At the DFT (PBEsol) level, Ge2MnSc2(100) (#127) (d_slab = 9.8 Å) (remark: not the ground state) shows an E_vac − E_F of 3.53 eV.

According to DFT (PBEsol), Heusler PbPd2Sc(110) (d_slab = 9.3 Å) has an E_vac − E_F of 4.04 eV.

According to DFT (PBEsol), CaLa4Mg5(110) (#123) (d_slab = 11.1 Å) has an E_vac − E_F of 3.16 eV.

At the HISS level, Au3Sn2Sr(001) (#12) (d_slab = 13.2 Å) shows an E_vac − E_F of 3.59 eV.